DFT results

According to r²SCAN+rVV10, the reaction Si-CH3 + H2O → Si-OH + CH4 of one molecule with one Si-CH3 bond in organosilicate glass (SiCOH) with one methyl group to each Si (modelled as Si22C22O33H66) (at one 1.84 Å bond picked as typical, with the attacked Si bonded to 3 O and 1 C, and the leaving C to 3 H and 1 Si at angles of 111°, 111° and 111° to the bond) (remark: not checked against measurements; the glass is a bond-switching model) has a pre-reactive complex energy relative to the separated reactants (free molecule and empty glass) of -0.58 eV.
According to r²SCAN on r²SCAN+rVV10 geometries, the reaction Si-CH3 + NH3 → Si-NH2 + CH4 of one molecule with one Si-CH3 bond in porous organosilicate glass (SiCOH) with two methyl groups to three Si (modelled as Si27C18O45H54) (at one 1.84 Å bond picked for a low transition state and for a low product, with the attacked Si bonded to 3 O and 1 C, and the leaving C to 3 H and 1 Si at angles of 111°, 111° and 111° to the bond) (remark: not checked against measurements; the glass is a bond-switching model) has a pre-reactive complex energy relative to the separated reactants (free molecule and empty glass) of -0.23 eV.
At the r²SCAN on r²SCAN+rVV10 geometries level, the reaction Si-C + HBr → Si-Br + H-C of one molecule with one Si-C bond in hydrogenated amorphous silicon carbonitride (a-SiCN:H, 39 at.% H, Si36N22C28H54 cell) (at one 1.89 Å bond picked for a low transition state, with the attacked Si bonded to 1 H, 2 N and 1 C, and the leaving C to 1 H and 3 Si at angles of 99°, 112° and 124° to the bond) (remark: not checked against measurements; the glass is a bond-switching model) shows a pre-reactive complex energy relative to the separated reactants (free molecule and empty glass) of -0.22 eV.
According to PBE0-D3(BJ) on r²SCAN+rVV10 geometries, the reaction Ti-O + H2 → Ti-H + H-O of one molecule with one Ti-O bond in glassy TiO2 (at one 1.92 Å bond picked as typical, with the attacked Ti bonded to 6 O, and the leaving O to 3 Ti at angles of 97° and 155° to the bond) (remark: not checked against measurements; a learned potential made the glass; other bonds change too; the search is unsure in glasses with a metal) has a pre-reactive complex energy relative to the separated reactants (free molecule and empty glass) of 0.66 eV.
According to rev-vdW-DF2 on r²SCAN+rVV10 geometries, the reaction Si-H + H2S → Si-SH + H2 of one molecule with one Si-H bond in Si44N62H26 supercell representing amorphous SiN:H with 20 at% H (at one 1.47 Å bond picked for a low transition state, with the attacked Si bonded to 1 H and 3 N, and the leaving H to 1 Si) (remark: not checked against measurements; the glass is a bond-switching model) has a pre-reactive complex energy relative to the separated reactants (free molecule and empty glass) of -0.75 eV.
At the r²SCAN+rVV10 level, the reaction Si-O + NH3 → Si-NH2 + H-O of one molecule with one Si-O bond in non-crystalline SiO2 of normal mass density from a bond-switching simulation (at one 1.62 Å bond picked as typical, with the attacked Si bonded to 4 O, and the leaving O to 2 Si at an angle of 157° to the bond) (remark: not checked against measurements; the glass is a bond-switching model) shows a pre-reactive complex energy relative to the separated reactants (free molecule and empty glass) of -0.28 eV.
At the rev-vdW-DF2 on r²SCAN+rVV10 geometries level, the reaction Y-O + H2O → Y-OH + H-O of one molecule with one Y-O bond in glassy Y2O3 (at one 2.27 Å bond picked for a low product and as typical, with the attacked Y bonded to 7 O, and the leaving O to 4 Y at angles of 93°, 123° and 133° to the bond) (remark: not checked against measurements; a learned potential made the glass; other bonds change too; the search is unsure in glasses with a metal) shows a pre-reactive complex energy relative to the separated reactants (free molecule and empty glass) of 0.56 eV.
At the rev-vdW-DF2 on r²SCAN+rVV10 geometries level, the reaction Si-OH + HF → Si-F + H2O of one molecule with one Si-OH bond in amorphous SiO2 with one OH group to six Si (modelled as Si36O75H6) (at one 1.6 Å bond picked for a low product, with the attacked Si bonded to 4 O, and the leaving O to 1 H and 1 Si at an angle of 118° to the bond) (remark: not checked against measurements; the glass is a bond-switching model) shows a pre-reactive complex energy relative to the separated reactants (free molecule and empty glass) of -0.22 eV.
At the r²SCAN+rVV10 level, the reaction Si-O + H2O → Si-OH + H-O of one molecule with one Si-O bond in phosphosilicate glass (PSG) with P:Si = 1:8 (Si32P4O74 model) (at one 1.65 Å bond picked for a low product, with the attacked Si bonded to 4 O, and the leaving O to 1 P and 1 Si at an angle of 130° to the bond) (remark: not checked against measurements; the glass is a bond-switching model) shows a pre-reactive complex energy relative to the separated reactants (free molecule and empty glass) of -0.45 eV.
At the r²SCAN on r²SCAN+rVV10 geometries level, the reaction Mg-O + H2O → Mg-OH + H-O of one molecule with one Mg-O bond in glassy CaMgSi2O6 (at one 2.02 Å bond picked for a low transition state and for a low product, with the attacked Mg bonded to 5 O, and the leaving O to 1 Si, 1 Mg and 1 Ca at angles of 88° and 118° to the bond) (remark: not checked against measurements; a learned potential made the glass; other bonds change too; the search is unsure in glasses with a metal; includes a lasting rearrangement of the glass) shows a pre-reactive complex energy relative to the separated reactants (free molecule and empty glass) of -1.04 eV.
According to r²SCAN on r²SCAN+rVV10 geometries, the reaction Si-N + NH3 → Si-NH2 + H-N of one molecule with one Si-N bond in glassy Si4O5N2 (at one 1.76 Å bond picked as typical, with the attacked Si bonded to 3 O and 1 N, and the leaving N to 3 Si at angles of 111° and 119° to the bond) (remark: not checked against measurements; a learned potential made the glass) has a pre-reactive complex energy relative to the separated reactants (free molecule and empty glass) of 0.19 eV.
At the rev-vdW-DF2 on r²SCAN+rVV10 geometries level, the reaction Al-O + H2O → Al-OH + H-O of one molecule with one Al-O bond in glassy MgAl2O4 (at one 1.83 Å bond picked for a low transition state, with the attacked Al bonded to 4 O, and the leaving O to 3 Al at angles of 112° and 131° to the bond) (remark: not checked against measurements; a learned potential made the glass; other bonds change too; the search is unsure in glasses with a metal; includes a lasting rearrangement of the glass) shows a pre-reactive complex energy relative to the separated reactants (free molecule and empty glass) of -0.14 eV.
At the r²SCAN on r²SCAN+rVV10 geometries level, the reaction Si-C + H2 → Si-H + H-C of one molecule with one Si-C bond in amorphous Si40C44H60 (SiC:H, [H] = 42 at.%) (at one 1.94 Å bond picked for a low transition state, with the attacked Si bonded to 3 C and 1 Si, and the leaving C to 1 H and 3 Si at angles of 105°, 111° and 112° to the bond) (remark: not checked against measurements; the glass is a bond-switching model) shows a pre-reactive complex energy relative to the separated reactants (free molecule and empty glass) of 0.83 eV.
At the r²SCAN on r²SCAN+rVV10 geometries level, the reaction B-O + HF → B-F + H-O of one molecule with one B-O bond in borosilicate glass with four B to 15 Si (modelled as Si30B8O72) (at one 1.36 Å bond picked as typical, with the attacked B bonded to 3 O, and the leaving O to 1 B and 1 Si at an angle of 125° to the bond) (remark: not checked against measurements; the glass is a bond-switching model) shows a pre-reactive complex energy relative to the separated reactants (free molecule and empty glass) of -0.33 eV.
According to r²SCAN on r²SCAN+rVV10 geometries, the reaction Si-N + HF → Si-F + H-N of one molecule with one Si-N bond in glassy Si3N4 (at one 1.66 Å bond picked for a low transition state, with the attacked Si bonded to 4 N, and the leaving N to 3 Si at angles of 113° and 121° to the bond) (remark: not checked against measurements; a learned potential made the glass) has a pre-reactive complex energy relative to the separated reactants (free molecule and empty glass) of -0.42 eV.
According to PBE0-D3(BJ) on r²SCAN+rVV10 geometries, the reaction Si-O + HF → Si-F + H-O of one molecule with one Si-O bond in H-free amorphous silicon oxycarbide with 9 at.% C (Si42C10O64 model) (at one 1.61 Å bond picked as typical, with the attacked Si bonded to 4 O, and the leaving O to 2 Si at an angle of 122° to the bond) (remark: not checked against measurements; the glass is a bond-switching model) has a pre-reactive complex energy relative to the separated reactants (free molecule and empty glass) of -0.36 eV.
At the PBE0-D3(BJ) on r²SCAN+rVV10 geometries level, the reaction Si-O + HCl → Si-Cl + H-O of one molecule with one Si-O bond in fluorinated silicate glass (SiOF) containing 7 at.% F (Si36F8O68 cell) (at one 1.62 Å bond picked for a low product, with the attacked Si bonded to 1 F and 3 O, and the leaving O to 2 Si at an angle of 135° to the bond) (remark: not checked against measurements; the glass is a bond-switching model) shows a pre-reactive complex energy relative to the separated reactants (free molecule and empty glass) of -0.37 eV.
According to PBE0-D3(BJ) on r²SCAN+rVV10 geometries, the reaction Zr-O + H2 → Zr-H + H-O of one molecule with one Zr-O bond in amorphous ZrO2 (at one 2.07 Å bond picked for a low transition state, with the attacked Zr bonded to 6 O, and the leaving O to 3 Zr at angles of 126° and 129° to the bond) (remark: not checked against measurements; a learned potential made the glass; other bonds change too; the search is unsure in glasses with a metal) has a pre-reactive complex energy relative to the separated reactants (free molecule and empty glass) of 0.44 eV.
At the rev-vdW-DF2 on r²SCAN+rVV10 geometries level, the reaction Si-N + H2O → Si-OH + H-N of one molecule with one Si-N bond in hydrogenated amorphous silicon carbonitride (a-SiCN:H, 21 at.% H, Si46N32C26H28 cell) (at one 1.79 Å bond picked for a low transition state and for a low product, with the attacked Si bonded to 1 H and 3 N, and the leaving N to 3 Si at angles of 89° and 120° to the bond) (remark: not checked against measurements; the glass is a bond-switching model; this glass's gap and easiest reactions may be those of defects) shows a pre-reactive complex energy relative to the separated reactants (free molecule and empty glass) of -0.65 eV.
At the r²SCAN on r²SCAN+rVV10 geometries level, the reaction Si-O + H2O → Si-OH + H-O of one molecule with one Si-O bond in methyl-terminated OSG (SiCOH) with Me/Si ≈ 0.33 (Si30C10O55H30 cell) (at one 1.6 Å bond picked as typical, with the attacked Si bonded to 4 O, and the leaving O to 2 Si at an angle of 145° to the bond) (remark: not checked against measurements; the glass is a bond-switching model) shows a pre-reactive complex energy relative to the separated reactants (free molecule and empty glass) of -0.21 eV.
According to PBE0-D3(BJ) on r²SCAN+rVV10 geometries, the reaction Si-O + NH3 → Si-NH2 + H-O of one molecule with one Si-O bond in OSG network (SiCOH) of composition Si32C16O48H32 whose bridging units are 25% CH2 (at one 1.62 Å bond picked for a low transition state, with the attacked Si bonded to 4 O, and the leaving O to 2 Si at an angle of 135° to the bond) (remark: not checked against measurements; the glass is a bond-switching model) has a pre-reactive complex energy relative to the separated reactants (free molecule and empty glass) of -0.19 eV.
At the r²SCAN+rVV10 level, the reaction Si-C + NH3 → Si-NH2 + H-C of one molecule with one Si-C bond in non-crystalline SiBCN with 8 atom % H (represented by Si28B24N54C8H10) (at one 1.81 Å bond picked as typical, with the attacked Si bonded to 2 N and 2 C, and the leaving C to 2 B and 2 Si at angles of 81°, 104° and 132° to the bond) (remark: not checked against measurements; the glass is a bond-switching model; this glass's gap and easiest reactions may be those of defects) shows a pre-reactive complex energy relative to the separated reactants (free molecule and empty glass) of -0.73 eV.
At the rev-vdW-DF2 on r²SCAN+rVV10 geometries level, the reaction P=O + NH3 → P(NH2)-OH of one molecule with one P=O bond in borophosphosilicate glass with a 3:2:14 molar ratio of boron to phosphorus to silicon (model composition Si28B6P4O75) (at one 1.45 Å bond picked as typical, with the attacked P bonded to O at 1.45, O at 1.57, O at 1.57 and O at 1.60 Å, and the double bond's O to 1 P) (remark: not checked against measurements; the glass is a bond-switching model; other bonds change too) shows a pre-reactive complex energy relative to the separated reactants (free molecule and empty glass) of 0.31 eV.
At the rev-vdW-DF2 on r²SCAN+rVV10 geometries level, the reaction Si-N + H2 → Si-H + H-N of one molecule with one Si-N bond in silicon-rich hydrogenated amorphous silicon nitride (SiN:H) with 13% H (modelled as Si52N56H16) (at one 1.79 Å bond picked for a low product, with the attacked Si bonded to 3 N and 1 Si, and the leaving N to 3 Si at angles of 111° and 128° to the bond) (remark: not checked against measurements; the glass is a bond-switching model) shows a pre-reactive complex energy relative to the separated reactants (free molecule and empty glass) of 0.17 eV.